[vdW-DF2] clean TiC(100) with adsorbed BCl3, undissociated, 0.82 molecules/nm²: d_min(Cl_ads-Ti_surf) = 2.52 Å
[r2SCAN+rVV10] SiHCl3 on unpassivated, bare Ti(0001), undissociated, 0.84 molecules/nm² (remark: the slab's magnetism is unchecked; the slab's magnetism is probably much exaggerated; at best metastable, as a reacted form is lower in r2SCAN+rVV10): d_min(Cl_ads-Ti_surf) = 3.00 Å, largest adsorption-induced change in Si-Cl bond length = 0.013 Å, largest adsorption-induced change in Si-H bond length = 0.001 Å
[rev-vdW-DF2] SiHCl3 adsorbed on bare Ti-terminated TiN(111), undissociated, 1.08 molecules/nm² (remark: at best metastable, as a reacted form is lower in r2SCAN+rVV10): d_min(Cl_ads-Ti_surf) = 2.56 Å